Calculated properties

Calculations on a Hf_Al center in AlN (charge 0, spin 1/2, about Cs symmetry, nucleus: N with 3 Al at 1.87 to 1.90 Å and 1 Hf at 2.10 Å, 2.1 Å from the atom with the most spin) with PBEsol on HSE06 geometries (remark: rough, as it's sensitive to the k-mesh) yield a ¹⁴N isotropic hyperfine coupling constant of 7.09 MHz and a dipolar hyperfine coupling T of ¹⁴N (A∥ = A_iso + 2T) of 1.12 MHz.
With r²SCAN on HSE06 geometries, we obtain for the B_N–Mg_B pair in hexagonal BN (at the measured lattice, charge +2, spin 1/2, about Cs symmetry, nucleus: N with 3 B at 1.45 to 1.49 Å, 3.11 Å from the atom with the most spin, mean of 2 alike) (remark: in a test radical the isotropic part was over 25% off the all-electron value) a ¹⁴N isotropic hyperfine coupling constant of 1.81 MHz and a dipolar hyperfine coupling T of ¹⁴N (A∥ = A_iso + 2T) of 1.38 MHz.
Calculations on the F_N–Zn_Ga pair in GaN (charge 0, spin 1/2, about C1 symmetry, nucleus: N with 4 Ga at 1.94 to 1.96 Å, 1.96 Å from the atom with the most spin, the lower in isotropic coupling's size of 2 such) with DD-PBE0 on HSE06 geometries (remark: this charge is never the stable one) yield a ¹⁴N isotropic hyperfine coupling constant of 25.9 MHz, a dipolar hyperfine coupling T of ¹⁴N (A∥ = A_iso + 2T) of 2.60 MHz, a C_Q(¹⁴N) of -0.20 MHz and a net unpaired spin inside the atomic Voronoi polyhedron of 0.059 electrons.